Relaxed structures from a DFT study of a recoiling Te atom in Sb2Te3; tetradymite structure, bonded to 6 Sb, 140-atom cell at 0 K, at r2SCAN+rVV10's lattice, 48° from pointing at a bonded neighbour, on a line that passes 2.4 Å from the Sb atom 2.1 Å ahead

They can include metastable forms, forms that only their symmetry keeps from distorting, and reference structures, such as a clean host or a free molecule. Many lattices were held, and may come from another functional. Learned potentials proposed many of the starting structures, and made any amorphous part.

A supercell after a recoil (56 Sb and 84 Te atoms), relaxed in r2SCAN:
140
Lattice="-10.7144 -8.6604 -10.3616 -6.4286 13.6091 -10.3616 8.5715 -12.3719 -10.3616" pbc="T T T"
Te -6.497 -6.22 -27.418
Te -4.349 -14.854 -24.415
Te -6.468 -11.091 -24.275
Te -4.341 -7.432 -24.312
Te -8.589 -7.342 -24.28
Te -2.235 -3.72 -24.32
Te -10.719 -3.571 -24.212
Te -6.479 -3.583 -24.223
Te -12.793 -0.012 -24.204
Te -8.594 0.329 -23.495
Sb -4.384 -4.98 -22.677
Sb -6.416 -8.735 -22.609
Sb -8.593 -4.896 -22.619
Sb -2.162 -1.285 -22.592
Sb -3.729 -12.82 -22.528
Sb -2.17 -8.684 -22.532
Sb -10.792 -1.211 -22.265
Sb -6.353 -1.177 -22.254
Te -0.008 -9.922 -20.676
Te -0.016 -2.539 -20.667
Te -8.602 -9.868 -20.597
Te -4.314 -9.946 -20.646
Te -6.457 -6.171 -20.556
Te -2.158 -6.215 -20.64
Te -2.15 1.206 -20.629
Te -10.744 -6.167 -20.533
Te -4.238 -2.52 -20.507
Te -6.394 1.318 -20.451
Te -8.586 -2.479 -20.449
Te -10.748 1.317 -20.439
Sb -2.153 -18.984 -18.958
Sb 0.044 -14.854 -18.965
Sb -4.382 -14.891 -18.939
Sb -4.353 -7.524 -18.794
Sb -0.04 -7.48 -18.75
Sb -2.108 3.689 -18.764
Sb -0.013 -0.13 -18.67
Sb -14.977 3.626 -18.655
Sb -8.604 -7.397 -18.629
Sb -6.39 -3.753 -18.561
Sb 2.099 -3.754 -18.589
Sb -12.848 0.017 -18.597
Sb -4.271 0.02 -18.631
Sb -10.749 3.846 -18.558
Sb -2.17 -11.244 -18.513
Sb -6.39 -11.113 -18.521
Sb -2.151 -3.776 -18.536
Sb -10.732 -3.696 -18.541
Sb -8.546 0.036 -18.541
Sb -6.434 3.811 -18.461
Te -2.133 -16.399 -17.688
Te 1.915 -15.963 -17.136
Te 0.034 2.422 -17.062
Te -2.164 -8.832 -17.032
Te -4.305 -12.486 -16.916
Te -0.022 -12.481 -16.926
Te -6.401 -8.661 -16.928
Te 2.057 -8.68 -16.895
Te -8.583 -4.966 -16.869
Te -4.241 -5.021 -16.897
Te -0.014 -5.038 -16.912
Te 4.212 -4.961 -16.886
Te -2.095 -1.279 -16.915
Te 2.128 -1.274 -16.935
Te -10.728 -1.211 -16.871
Te -6.393 -1.225 -16.885
Te -12.881 2.497 -16.89
Te -4.219 2.538 -16.923
Te -10.805 6.35 -16.889
Te -6.372 6.311 -16.888
Te -8.57 2.549 -16.842
Te -2.155 -14.817 -15.419
Te -8.535 -10.021 -13.98
Te -10.71 -6.248 -13.975
Te -6.438 -6.197 -13.971
Te -8.562 -2.442 -14.049
Te -4.243 -2.414 -13.973
Te -10.705 1.184 -13.974
Te -2.08 1.308 -13.981
Te -4.243 4.935 -13.962
Te -6.435 8.536 -13.993
Te 4.24 -9.911 -13.948
Te -2.17 -6.14 -13.925
Te 2.08 -6.125 -13.949
Te -0.033 -2.392 -13.949
Te -6.397 1.25 -13.931
Te -8.613 4.915 -13.939
Te 2.044 -13.618 -13.826
Te -4.246 -9.843 -13.824
Te -0.044 -9.806 -13.831
Sb 6.467 -11.206 -12.39
Sb -8.618 -7.501 -12.387
Sb -8.517 -0.013 -12.415
Sb -2.153 -3.631 -12.309
Sb 2.155 -3.611 -12.303
Sb -10.779 -3.276 -12.296
Sb -2.123 3.709 -12.278
Sb -8.617 7.344 -12.257
Sb -4.264 7.366 -12.251
Sb -6.446 10.943 -12.31
Sb -6.437 -11.164 -12.183
Sb 2.163 -11.135 -12.204
Sb 4.213 -7.433 -12.172
Sb -4.332 -7.331 -12.209
Sb 0.024 -7.269 -12.193
Sb -6.415 -3.706 -12.233
Sb -4.195 0.058 -12.229
Sb 0.063 0.07 -12.208
Sb -6.454 3.712 -12.175
Sb -2.117 -10.655 -11.936
Te 6.4 -8.675 -10.416
Te -8.572 -4.963 -10.416
Te 4.235 -4.891 -10.352
Te -6.329 -1.189 -10.363
Te -6.433 13.369 -10.428
Te 2.123 -8.622 -10.265
Te -6.462 6.174 -10.272
Te -4.307 9.837 -10.268
Te -6.433 -8.66 -10.22
Te -4.299 -4.874 -10.247
Te -0.029 -4.878 -10.188
Te -2.134 -1.21 -10.214
Te -4.312 2.48 -10.236
Te -2.173 -8.396 -10.063
Te -2.231 6.155 -10.141
Sb -6.484 -6.157 -8.399
Sb 2.156 -6.068 -8.414
Sb -4.291 -2.373 -8.337
Sb -2.175 1.268 -8.26
Sb 0.022 -2.387 -8.216
Sb -6.484 1.26 -8.176
Sb -4.339 4.919 -8.186
Sb -2.133 -6.005 -8.138
Te 4.453 -7.358 -6.762
Te 2.169 -3.701 -6.547
Te -2.192 -3.57 -6.499
Te -4.354 0.017 -6.54
Te -0.012 0.028 -6.521
Te -2.204 3.702 -6.5
Te -2.184 -1.332 -3.622

A supercell after a recoil (56 Sb and 84 Te atoms), relaxed in r2SCAN:
140
Lattice="-10.7144 -8.6604 -10.3616 -6.4286 13.6091 -10.3616 8.5715 -12.3719 -10.3616" pbc="T T T"
Te -6.432 -6.181 -27.374
Te -9.46 -3.359 -27.122
Te -4.362 -14.861 -24.391
Te -6.412 -11.098 -24.295
Te -4.308 -7.438 -24.315
Te -8.51 -7.345 -24.297
Te -6.443 -3.668 -24.255
Te -2.196 -3.73 -24.328
Te -12.855 0.009 -24.235
Te -10.776 -3.616 -24.075
Sb -3.855 -12.722 -22.55
Sb -6.419 -8.727 -22.635
Sb -2.161 -8.687 -22.58
Sb -4.337 -4.991 -22.604
Sb -2.173 -1.296 -22.643
Sb -8.559 -4.925 -22.544
Sb -6.444 -1.22 -22.488
Sb -10.777 -1.176 -22.338
Te -2.158 -6.214 -20.654
Te -0.02 -2.562 -20.689
Te -6.364 -13.637 -20.584
Te -4.269 -9.978 -20.609
Te -8.559 -9.891 -20.622
Te -0.018 -9.921 -20.632
Te -10.707 -6.173 -20.601
Te -6.434 -6.181 -20.594
Te -4.295 -2.5 -20.6
Te -2.182 1.188 -20.607
Te -8.591 -2.453 -20.531
Te -10.772 1.324 -20.517
Te -6.455 1.265 -20.545
Sb -2.133 -18.788 -18.82
Sb -4.324 -7.497 -18.764
Sb -2.165 3.614 -18.767
Sb 0.208 -14.661 -18.712
Sb 0.002 -7.446 -18.731
Sb -0.042 -0.151 -18.728
Sb -14.994 3.69 -18.651
Sb -4.479 -15.002 -18.632
Sb -2.173 -11.192 -18.557
Sb -6.416 -11.13 -18.576
Sb -8.582 -7.431 -18.643
Sb -2.176 -3.757 -18.618
Sb -10.731 -3.697 -18.583
Sb -6.431 -3.73 -18.593
Sb 2.103 -3.707 -18.629
Sb -12.893 0.036 -18.588
Sb -8.6 0.047 -18.598
Sb -4.308 -0.019 -18.636
Sb -6.468 3.745 -18.577
Sb -10.751 3.837 -18.598
Te -0.028 2.28 -17.085
Te -2.161 -8.798 -17.03
Te 2.116 -1.258 -16.954
Te -4.281 2.472 -16.954
Te -4.362 -12.398 -16.895
Te 0.189 -12.156 -16.924
Te -6.418 -8.65 -16.947
Te 2.119 -8.641 -16.941
Te -8.594 -4.967 -16.906
Te -4.277 -5.008 -16.941
Te -0.029 -5.002 -16.943
Te 4.235 -4.931 -16.906
Te -2.148 -1.293 -16.941
Te -10.75 -1.224 -16.9
Te -6.467 -1.236 -16.914
Te -12.883 2.511 -16.902
Te -8.581 2.527 -16.897
Te -10.757 6.296 -16.933
Te -6.429 6.254 -16.936
Te -1.404 -14.786 -16.413
Te -8.581 -9.891 -13.956
Te -6.475 -6.161 -13.954
Te -2.182 -6.179 -13.956
Te -4.306 -2.462 -13.969
Te -8.635 -2.427 -13.987
Te 0.033 -2.449 -13.967
Te -10.706 1.206 -13.998
Te -2.053 1.325 -13.981
Te -8.592 4.904 -13.955
Te -6.434 8.592 -13.98
Te 2.079 -13.614 -13.91
Te -4.295 -9.876 -13.895
Te -0.063 -9.886 -13.863
Te 4.239 -9.907 -13.93
Te -10.748 -6.196 -13.934
Te 2.132 -6.175 -13.928
Te -6.421 1.253 -13.936
Te -4.281 4.951 -13.913
Te -2.248 -13.459 -13.616
Sb -8.521 0.017 -12.384
Sb -6.466 -11.109 -12.25
Sb 6.465 -11.146 -12.326
Sb -8.667 -7.368 -12.31
Sb -2.124 -3.673 -12.29
Sb 2.208 -3.644 -12.334
Sb -4.207 0.001 -12.277
Sb 0.056 0.063 -12.275
Sb -8.588 7.376 -12.295
Sb -6.451 11.076 -12.292
Sb 2.118 -11.141 -12.235
Sb -4.323 -7.391 -12.248
Sb -0.019 -7.362 -12.232
Sb -6.439 -3.69 -12.229
Sb -10.834 -3.11 -12.183
Sb -6.455 3.732 -12.186
Sb -2.15 3.717 -12.179
Sb -4.287 7.425 -12.233
Sb 4.238 -7.463 -12.149
Sb -2.188 -11.018 -12.038
Te -6.286 -1.138 -10.391
Te -6.452 13.47 -10.367
Te 6.408 -8.662 -10.301
Te 2.104 -8.641 -10.279
Te -4.297 -4.893 -10.304
Te -0.054 -4.889 -10.288
Te -2.078 -1.176 -10.325
Te -4.266 2.508 -10.256
Te -6.458 6.173 -10.268
Te -4.315 9.886 -10.255
Te -6.448 -8.637 -10.231
Te -2.177 -8.536 -10.177
Te -8.631 -4.848 -10.246
Te -2.201 6.189 -10.174
Sb -6.477 -6.139 -8.425
Sb 2.072 -6.104 -8.361
Sb -4.19 -2.404 -8.372
Sb -2.151 -6.111 -8.265
Sb 0.021 -2.433 -8.292
Sb -2.128 1.254 -8.269
Sb -6.319 1.351 -8.341
Sb -4.298 4.965 -8.22
Te -6.387 -3.585 -6.754
Te 4.117 -7.397 -6.669
Te 2.111 -3.694 -6.569
Te -2.154 -3.63 -6.57
Te -4.269 0.03 -6.596
Te 0.002 0.006 -6.566
Te -2.178 3.693 -6.535
Te -2.183 -1.274 -3.612
